Task: estimate the HSE result for C on O's site next to F on O's site in monoclinic ZrO2 (space group P21/c) (charge 0, spin 1/2, on the O site with 4 Zr at a mean 2.21 Å and the O site with 3 Zr at a mean 2.09 Å, about C1 symmetry, nucleus: Zr with 6 O at 2.08 to 2.26 Å and 1 C at 2.27 Å, 2.27 Å from the atom with the most spin) (remark: this charge is never the stable one; the isotropic part is numerically unsure by about 3 MHz; the isotropic part lacks core polarization).
Answer: ⁹¹Zr principal hyperfine coupling constant of smallest magnitude -33.3 MHz, intermediate-magnitude principal value of the ⁹¹Zr hyperfine tensor -34.0 MHz and largest-magnitude principal value of the ⁹¹Zr hyperfine tensor -56.9 MHz